Calculated properties

orthorhombic LaCeIr$_{2}$Ga$_{6}$ intermetallic [Amm2, no. 38]; DFT-HSE06; calculated band gap: 0.00 eV
tetragonal lead tin selenide (Pb$_{3}$SnSe$_{4}$) [P4/mmm, no. 123], (110) facet, d$_{slab}$ = 9.1 Å; DFT-HSE06; calculated band gap: 0.87 eV
barytocalcite Ba$_{0.5}$Ca$_{0.5}$CO$_{3}$, (010) facet, d$_{slab}$ = 7.8 Å; HISS; calculated band gap: 6.33 eV
tetragonal sodium cadmium indium sulfide (NaCd$_{2}$InS$_{4}$) [I$\bar{4}$2m, no. 121]; DFT-HSE06; calculated band gap: 2.60 eV
Co3Si [Cmcm], (110) surface, 14.2 Å film; r2SCAN+rVV10; calculated band gap: 0.00 eV; vs measured: bulk Co3Si (phase not stated): band gap 0 eV (metallic, no gap)
monoclinic ordered Ga$_{0.4}$Al$_{0.6}$As$_{0.2}$Sb$_{0.8}$ [Cm, no. 8]; DFT-HSE06; calculated band gap: 1.12 eV
Ir2Rh, (001) film, about 11 Å thick, with Au for the outermost Rh; HSEsol; calculated band gap: 0.00 eV
orthorhombic Ca$_{3}$Mg$_{2}$In$_{2}$ intermetallic [Immm, no. 71]; DFT-HSE06; calculated band gap: 0.00 eV
tetragonal Ga$_{2}$SiTe [I$\bar{4}$2d, no. 122]; DFT-PBEsol; calculated band gap: 0.76 eV
monoclinic hafnium niobium telluride (HfNb$_{2}$Te$_{6}$) [C2/m, no. 12]; HSE06+D3(BJ); calculated band gap: 0.00 eV
tetragonal LaRhNiGa$_{2}$ intermetallic [P4/nmm, no. 129]; DFT-PBEsol; calculated band gap: 0.00 eV
BaMo3Te3, (0001) film, about 11 Å thick; DFT-r2SCAN; calculated band gap: 0.00 eV
IrNiCuGa3 [P4mm]; DFT-r2SCAN; calculated band gap: 0.00 eV
CoCu3 [C2/m], (010) surface, 7.4 Å film; DFT-PBEsol; calculated band gap: 0.00 eV
orthorhombic barium zinc bismuth antimonide (Ba$_{2}$ZnBiSb) [Cmc2$_{1}$, no. 36]; HSEsol; calculated band gap: 0.45 eV
monoclinic MoS$_{3}$SeTa [Cm, no. 8], 2D form, 1L; DFT (LDA); calculated band gap: 0.00 eV